DFT results

| Crystal | Case | Theory | Remark | Result |
|---|---|---|---|---|
| splitting of chemisorbed CH2NH into adsorbed CH2N and a hydrogen adatom on Al-terminated Ni2Al3(10-11) | - | rev-vdW-DF2 | this method missed its lab check; the surface itself rearranges | activation barrier from the adsorbed reactant 1.59 eV; energy of the transition state relative to the gas-phase reactant -1.03 eV |
| loss of a C atom from CH3C* to the Co/Si-terminated CoSi2(110) surface, leaving CH3* + C* | - | r2SCAN+rVV10//rev-vdW-DF2 | the same calculation in rev-vdW-DF2 missed its lab check | activation barrier from the adsorbed reactant 2.11 eV |
| surface reaction IrF6_ads → IrF5_ads + F_ads on Ir(111) with 4.8 × 10¹⁴ cm⁻² of preadsorbed C2H5 | 1.03 nm² cell | rev-vdW-DF2 | this method missed its lab check on clean surfaces' barriers | activation barrier from the adsorbed reactant 0.68 eV; energy of the transition state relative to the gas-phase reactant -1.70 eV; energy of the transition state less that on the clean surface, both relative to the gas 0.47 eV |
| NH3(ads) → NH2(ads) + H(ads) on Al/Cu-terminated θ-CuAl2(101) | - | rev-vdW-DF2 | this method missed its lab check | activation barrier from the adsorbed reactant 0.94 eV; energy of the transition state relative to the gas-phase reactant 0.09 eV |
| H2O2* → OOH* + H* on Rh(111) with 2.5 Me-amd per nm² | 1.57 nm² cell, Me-amd: N,N'-dimethylacetamidinate | r2SCAN+rVV10//rev-vdW-DF2 | the same calculation in rev-vdW-DF2 missed its lab check on clean surfaces' barriers; the slab's lower magnetic state isn't used; a reactant or product has no intact minimum | activation barrier from the adsorbed reactant 0.49 eV |
| Al(CH3)2Cl* → Al(CH3)2* + Cl* on a RhAl(110) slab (Al/Rh-terminated) with a preadsorbed Cl coverage of 5.9 nm⁻² | 1.01 nm² cell | r2SCAN+rVV10//rev-vdW-DF2 | the same calculation in rev-vdW-DF2 missed its lab check on clean surfaces' barriers; the layer rearranges into a higher form than its reference, and a lower one may exist; an adsorbed state may be short-lived; only an estimate, as no saddle converged | activation barrier from the adsorbed reactant 0.87 eV |
| the reaction Ru(Me-amd)2(CO)2* → Ru(Me-amd)(CO)2* + Me-amd* on Ru(0001) precovered with 12.6 Si per nm² | 1.59 nm² cell, Me-amd: N,N'-dimethylacetamidinate | RPBE//rev-vdW-DF2 | the surface itself rearranges; an adsorbed state may be short-lived; the layer has a lower arrangement that the search missed; the search may have missed a lower arrangement of the layer; the path may rise further; only an estimate, as no saddle converged; the reactant is unbound in this method, so this means little | activation barrier from the adsorbed reactant 0.02 eV |
| the reaction NH2* → NH* + H* on Al-terminated NiAl(100) | - | r2SCAN+rVV10//rev-vdW-DF2 | the same calculation in rev-vdW-DF2 missed its lab check | activation barrier from the adsorbed reactant 1.42 eV |
| AlH(CH3)2* → Al(CH3)2* + H* on Al3Ta(110), Al-terminated, 8.6 CH3O nm⁻² precoverage | 1.4 nm² cell | optB88-vdW//rev-vdW-DF2 | the same calculation in rev-vdW-DF2 missed its lab check on clean surfaces' barriers; the surface itself rearranges; the layer rearranges into a higher form than its reference, and a lower one may exist; an adsorbed state may be short-lived; the layer has a lower arrangement that the search missed; the barrier may be too low, as DFT didn't follow the whole path | activation barrier from the adsorbed reactant 0.59 eV |
| HF* → F* + H* step on Al-terminated RuAl(100) carrying a preadsorbed fluorine density of 14.9 per nm² | 1.07 nm² cell | optB88-vdW//rev-vdW-DF2 | the same calculation in rev-vdW-DF2 missed its lab check on clean surfaces' barriers; the surface itself rearranges; the layer rearranges into a higher form than its reference, and a lower one may exist | activation barrier from the adsorbed reactant 0.73 eV; reverse activation barrier from the separately adsorbed products 1.81 eV; energy of the transition state relative to the gas-phase reactant 0.38 eV |
| surface reaction HCHO_ads → CH2_ads + O_ads on Mo(110) with 4.5 × 10¹⁴ cm⁻² of preadsorbed N(CH3)2 | 1.12 nm² cell | r2SCAN+rVV10//rev-vdW-DF2 | the same calculation in rev-vdW-DF2 missed its lab check on clean surfaces' barriers; the layer rearranges into a higher form than its reference, and a lower one may exist | activation barrier from the adsorbed reactant 0.82 eV; reverse activation barrier from the separately adsorbed products 2.64 eV; energy of the transition state less that on the clean surface, both relative to the gas 0.90 eV |
| CHCCHCH2CHC* → CCHCH2CHC* + CH* on Pt(111) | - | RPBE//rev-vdW-DF2 | the saddle has no imaginary mode on a rigid slab | activation barrier from the adsorbed reactant 1.00 eV |